Computed values

crystal, space group, functional, remark, result
VNiGa, "P63/mmc, hexagonal", r²SCAN, -, elastic constant (C11) 303 GPa; elastic constant (C12) 122 GPa; elastic constant (C13) 86.8 GPa; elastic constant (C33) 234 GPa; elastic constant (C44) 57.2 GPa
V4Fe5Ga, "P4/mmm, tetragonal", r²SCAN, -, elastic constant (C11) 207 GPa; elastic constant (C12) 52.3 GPa; elastic constant (C13) 66.5 GPa; elastic constant (C33) 249 GPa; elastic constant (C44) 98.3 GPa; elastic constant (C66) 110 GPa
Ba2MgFe2B2P4O18, "P1, triclinic", r²SCAN+U, -, elastic constant (C44) 62.3 GPa; elastic constant (C55) 57.2 GPa; elastic constant (C66) 44.7 GPa; elastic constant (C14) -4.5 GPa; elastic constant (C15) -5.7 GPa; elastic constant (C16) 8.7 GPa
RbAs2S4, "P-1, triclinic", r²SCAN+rVV10, -, elastic constant (C44) 14.2 GPa; elastic constant (C55) 20.8 GPa; elastic constant (C66) 17.7 GPa; elastic constant (C14) -0.1 GPa; elastic constant (C15) -8.3 GPa; elastic constant (C16) 3.4 GPa
InGaMoO6, "P42nm, tetragonal", r²SCAN, -, elastic constant (C11) 257 GPa; elastic constant (C12) 180 GPa; elastic constant (C13) 140 GPa; elastic constant (C33) 403 GPa; elastic constant (C44) 70.1 GPa; elastic constant (C66) 172 GPa
Rb2NaCoF6, "Immm, orthorhombic", r²SCAN+U, -, elastic constant (C11) 86.5 GPa; elastic constant (C12) 31.2 GPa; elastic constant (C13) 27.9 GPa; elastic constant (C22) 85.4 GPa; elastic constant (C23) 28.4 GPa; elastic constant (C33) 89.9 GPa
bismuth(V) fluoride, "I4/m, tetragonal", r²SCAN+rVV10, -, elastic constant (C11) 34.3 GPa; elastic constant (C12) 13.0 GPa; elastic constant (C13) 3.6 GPa; elastic constant (C33) 246 GPa; elastic constant (C44) 12.8 GPa; elastic constant (C66) 16.8 GPa
La2ScInO6, P21/c, r²SCAN, -, elastic constant (C46) -0.1 GPa
NbNi9Si2, "P4/mmm, tetragonal", r²SCAN, -, elastic constant (C11) 349 GPa; elastic constant (C12) 169 GPa; elastic constant (C13) 188 GPa; elastic constant (C33) 325 GPa; elastic constant (C44) 139 GPa; elastic constant (C66) 122 GPa
C10H10Br4MnN2, "C2/c, monoclinic", r²SCAN+rVV10, -, elastic constant (C11) 37.3 GPa; elastic constant (C12) 14.1 GPa; elastic constant (C13) 28.8 GPa; elastic constant (C22) 50.7 GPa; elastic constant (C23) 13.2 GPa; elastic constant (C33) 43.0 GPa
Y2Cu3, "Cmcm, orthorhombic", r²SCAN, -, elastic constant (C11) 90.1 GPa; elastic constant (C12) 57.5 GPa; elastic constant (C13) 60.3 GPa; elastic constant (C22) 108 GPa; elastic constant (C23) 79.0 GPa; elastic constant (C33) 119 GPa
MgIr2In2, "Immm, orthorhombic", r²SCAN, -, elastic constant (C44) 49.7 GPa; elastic constant (C55) 56.6 GPa; elastic constant (C66) 63.8 GPa
TiNb2Al, "P4/mmm, tetragonal", r²SCAN, elastically unstable, elastic constant (C11) 154 GPa; elastic constant (C12) 200 GPa; elastic constant (C13) 98.3 GPa; elastic constant (C33) 246 GPa; elastic constant (C44) 69.0 GPa; elastic constant (C66) 117 GPa
Ba2GeO4, Pnma, r²SCAN, -, elastic constant (C44) 36.0 GPa; elastic constant (C55) 34.1 GPa; elastic constant (C66) 25.9 GPa
HfZrCo2Sb2, "Pm, monoclinic", r²SCAN, -, elastic constant (C44) 76.5 GPa; elastic constant (C55) 76.4 GPa; elastic constant (C66) 110 GPa; elastic constant (C15) -0.1 GPa; elastic constant (C25) 0.0 GPa; elastic constant (C35) 0.0 GPa
PrMnGe, P4/nmm, r²SCAN, -, elastic constant (C11) 145 GPa; elastic constant (C12) 29.7 GPa; elastic constant (C13) 47.2 GPa; elastic constant (C33) 125 GPa; elastic constant (C44) 52.2 GPa; elastic constant (C66) 61.3 GPa
Hf6MnAl2, "P-62m, hexagonal", r²SCAN, -, elastic constant (C11) 187 GPa; elastic constant (C12) 63.5 GPa; elastic constant (C13) 79.9 GPa; elastic constant (C33) 134 GPa; elastic constant (C44) 75.9 GPa
MgHfAu4, C2/m, r²SCAN, -, elastic constant (C11) 238 GPa; elastic constant (C12) 112 GPa; elastic constant (C13) 97.2 GPa; elastic constant (C22) 158 GPa; elastic constant (C23) 118 GPa; elastic constant (C33) 172 GPa
Sr2PdPtN, "P4/mmm, tetragonal", r²SCAN, -, elastic constant (C11) 111 GPa; elastic constant (C12) 31.8 GPa; elastic constant (C13) 37.0 GPa; elastic constant (C33) 312 GPa; elastic constant (C44) 21.8 GPa; elastic constant (C66) 29.5 GPa
Ca2Pd2Ga3, C2/m, r²SCAN, -, elastic constant (C11) 87.4 GPa; elastic constant (C12) 51.2 GPa; elastic constant (C13) 33.7 GPa; elastic constant (C22) 142 GPa; elastic constant (C23) 71.5 GPa; elastic constant (C33) 131 GPa
Cs3PtP2, C2/c, r²SCAN+rVV10, elastically unstable, elastic constant (C11) 59.6 GPa; elastic constant (C12) 13.5 GPa; elastic constant (C13) 32.1 GPa; elastic constant (C22) 41.4 GPa; elastic constant (C23) 18.2 GPa; elastic constant (C33) 38.0 GPa
La2MgCu4Ga3, "P-4m2, tetragonal", r²SCAN, -, elastic constant (C11) 140 GPa; elastic constant (C12) 37.4 GPa; elastic constant (C13) 69.3 GPa; elastic constant (C33) 98.4 GPa; elastic constant (C44) 27.8 GPa; elastic constant (C66) 21.5 GPa
C12H6N18ORb2, "C2/c, monoclinic", r²SCAN+rVV10, -, elastic constant (C11) 43.6 GPa; elastic constant (C12) 23.0 GPa; elastic constant (C13) 16.3 GPa; elastic constant (C22) 22.1 GPa; elastic constant (C23) 16.0 GPa; elastic constant (C33) 24.4 GPa
hafnium metal, "P63/mmc, hexagonal", r²SCAN, -, elastic constant (C11) 192 GPa; elastic constant (C12) 89.5 GPa; elastic constant (C13) 57.1 GPa; elastic constant (C33) 203 GPa; elastic constant (C44) 51.3 GPa
EuAuCd, "Pnma, orthorhombic", r²SCAN, -, elastic constant (C11) 79.7 GPa; elastic constant (C12) 47.1 GPa; elastic constant (C13) 36.4 GPa; elastic constant (C22) 83.7 GPa; elastic constant (C23) 52.8 GPa; elastic constant (C33) 93.1 GPa
Mn3Rh4Al, "Pmmm, orthorhombic", r²SCAN, -, elastic constant (C11) 295 GPa; elastic constant (C12) 141 GPa; elastic constant (C13) 138 GPa; elastic constant (C22) 313 GPa; elastic constant (C23) 95.3 GPa; elastic constant (C33) 315 GPa
SrNiP, "Cmce, orthorhombic", r²SCAN, -, elastic constant (C44) 83.9 GPa; elastic constant (C55) 20.1 GPa; elastic constant (C66) 18.1 GPa
ScPtZn3, "Pm-3m, cubic", r²SCAN, -, elastic constant (C11) 153 GPa; elastic constant (C12) 103 GPa; elastic constant (C44) 89.1 GPa
PdSnSe3, C2/m, r²SCAN+rVV10, -, elastic constant (C44) 17.0 GPa; elastic constant (C55) 5.9 GPa; elastic constant (C66) 6.8 GPa; elastic constant (C15) -0.1 GPa; elastic constant (C25) 0.1 GPa; elastic constant (C35) 2.1 GPa
La4P3O4, "Amm2, orthorhombic", r²SCAN, -, elastic constant (C11) 131 GPa; elastic constant (C12) 38.2 GPa; elastic constant (C13) 38.5 GPa; elastic constant (C22) 157 GPa; elastic constant (C23) 52.5 GPa; elastic constant (C33) 109 GPa
BaSn2VF8, "P-1, triclinic", r²SCAN+U, -, elastic constant (C11) 37.4 GPa; elastic constant (C12) 22.1 GPa; elastic constant (C13) 18.6 GPa; elastic constant (C22) 73.8 GPa; elastic constant (C23) 26.9 GPa; elastic constant (C33) 85.0 GPa
Ba2Sr3Al5Sn, "P-6m2, hexagonal", r²SCAN, -, elastic constant (C11) 63.1 GPa; elastic constant (C12) 13.8 GPa; elastic constant (C13) 24.1 GPa; elastic constant (C33) 65.8 GPa; elastic constant (C44) 18.6 GPa